According to rev-vdW-DF2, the reaction SiF2* → SiF* + F* on Mo(110) precovered with 14.3 Si per nm² (1.12 nm² cell) (remark: this method missed its lab check on clean surfaces' barriers; the saddle has no imaginary mode on a rigid slab) has an activation energy from the adsorbed reactant of 0.76 eV, a reverse activation barrier from the separately adsorbed products of 0.67 eV, a transition-state energy referenced to the vapor-phase reactant of -0.89 eV and a transition-state energy relative to that on the clean surface, both referenced to the gas phase of 1.21 eV.
According to rev-vdW-DF2, the reaction RuCp2* → Ru(Cp)* + (Cp)* on Ru(10-11) (remark: this method missed its lab check; the saddle is mainly another motion than the bond's breaking) has an activation energy from the adsorbed reactant of 1.25 eV and a transition-state energy referenced to the vapor-phase reactant of -0.10 eV.
At the r2SCAN+rVV10//rev-vdW-DF2 level, the reaction cyclo[CH(O)CH2CH2CHCHCH]* → chd* + O* on Rh(111) (chd: 1,3-cyclohexadiene) (remark: the same calculation in rev-vdW-DF2 missed its lab check; the slab's lower magnetic state isn't used) shows an activation energy from the adsorbed reactant of 0.79 eV.
At the optB88-vdW//rev-vdW-DF2 level, loss of the cyclo-CCHCHCHCH ligand from Ir(cyclo-CCHCHCHCH)(C2H4)2* to the Ir(211) surface, leaving Ir(C2H4)2* (remark: the same calculation in rev-vdW-DF2 missed its lab check; the barrier may be too low, as DFT didn't follow the whole path) shows an activation energy from the adsorbed reactant of 0.66 eV.
According to rev-vdW-DF2, the reaction CNH2* → CNH* + H* on Co(0001) (remark: this method missed its lab check) has an activation energy from the adsorbed reactant of 1.20 eV.